Calculations on the recoil ejection of HfCl from the surface of hydroxylated monoclinic HfO2(001), with 7.6 bridging OH per nm², then modified (OH replaced by Cl: 1.9 per nm²) (recoil group: whole HfCl, direction: outward normal, Hf-O bonds to surface: 5, depth of group's Hf below highest atom: 2.25 Å, cell: 1.06 nm², temperature: 0 K) with r²SCAN (remark: not checked against measurements) yield a neutral HfCl removal energy at frozen geometry of 20.56 eV.